Simulation summary

Formula & System & Functional & Remark & log₁₀ of the net reaction rate per surface site (s⁻¹) at 150 °C, side reactions ignored & log₁₀ of the net reaction rate per surface site (s⁻¹) at 250 °C, side reactions ignored & log₁₀ of the net reaction rate per surface site (s⁻¹) at 350 °C, side reactions ignored \\
\hline
amorphous HfO$_{2}$ surface with an OH density of 6.7 nm⁻² & reaction HfCl4 → HfCl3* + Cl* at a full inhibitor layer of HCOOH (bound by HCOOH + OH* → CHO2* + H2O; 6.7 per nm²), cell footprint 1.19 nm², gas pressure set to 10 Pa & transition-state theory on r²SCAN+rVV10 & not checked against measurements; from a constrained structure, not a true saddle; one patch of a glass that a learned potential made; other bonds change too; the product can fall back, so it assumes a further step that takes 1 s; with estimated vibrations & -15.0 & -14.6 & -14.4 \\
bare W(110) & reaction Mo(cht)(CO)3 → Mo(cht)(CO)2* + CO* (Mo(cht)(CO)3 = tricarbonyl(cycloheptatriene)molybdenum) at a full inhibitor layer of butanal (bound by butanal → C4H7O* + ½ H2; 4.0 per nm²), 1.48 nm² cell, gas at 10 Pa & transition-state theory on r²SCAN+rVV10 & not checked against measurements; from a constrained structure, not a true saddle; the inhibitors move aside, over an unknown barrier; the product can fall back, so it assumes a further step that takes 1 s; with estimated vibrations & -16.1 & -14.0 & -13.9 \\
amorphous SiO$_{2}$ surface with an OH density of 4.1 nm⁻² & reaction O-[C10H23Si]* + HfCp(NMe2)3 → O-Hf(C5H5)(NMe2)2* + [C10H23Si]NMe2 (HfCp(NMe2)3 = (cyclopentadienyl)tris(dimethylamido)hafnium) at a full inhibitor layer of (dimethylamino)dimethyl(octyl)silane (bound by SiMe2(nOct)(NMe2) + H* → SiC10H23* + C2H7N; 2.8 per nm²), less one molecule per cell,, cell footprint 1.45 nm², gas pressure set to 10 Pa & transition-state theory on rev-vdW-DF2//r²SCAN+rVV10 & not checked against measurements; one patch of a glass that a learned potential made; the reference layer relaxed to a lower form; the slab has a lower form; with estimated vibrations & -33.4 & -28.1 & -24.6 \\
bare Ru(0001) surface & reaction Ru(EtCp)2 → C14H17Ru* + H* (by C-H scission; Ru(EtCp)2 = bis(ethylcyclopentadienyl)ruthenium) at a full inhibitor layer of (tert-butyl)(dimethylamino)dimethylsilane (bound by SiMe2(tBu)(NMe2) → SiC8H20N* + ½ H2; 1.9 per nm²), cell footprint 1.57 nm², gas pressure set to 10 Pa & transition-state theory on optB88-vdW//r²SCAN+rVV10 & not checked against measurements; an unconfirmed saddle; assumes that the H is carried off; the inhibitors move aside, over an unknown barrier; with estimated vibrations & -12.1 & -10.1 & -8.7 \\
TiN(100) (clean surface) & reaction [C6H6N]* + ZrCp(NMe2)3 → NMe2* + [C6H6N]Zr(C5H5)(NMe2)2* (ZrCp(NMe2)3 = (cyclopentadienyl)tris(dimethylamido)zirconium) at a full inhibitor layer of aniline (bound by aniline → C6H6N* + ½ H2; 4.5 per nm²), less one molecule per cell,, cell footprint 1.78 nm², gas pressure set to 10 Pa & transition-state theory on optB88-vdW//r²SCAN+rVV10 & not checked against measurements; a product has no bond to the surface, and might desorb; other bonds change too; with estimated vibrations & -22.9 & -19.8 & -17.8 \\
bare Cu(110) surface & reaction Ru(EtCp)2 → C14H17Ru* + H* (by C-H scission; Ru(EtCp)2 = bis(ethylcyclopentadienyl)ruthenium) at a full inhibitor layer of (dimethylamino)trimethylsilane (bound by SiMe3(NMe2) → SiC5H14N* + ½ H2; 1.9 per nm²), less one molecule per cell,, cell footprint 1.08 nm², gas pressure set to 10 Pa & transition-state theory on optB88-vdW//r²SCAN+rVV10 & not checked against measurements; assumes that the H is carried off; with estimated vibrations & -1.8 & 0.9 & 1.1 \\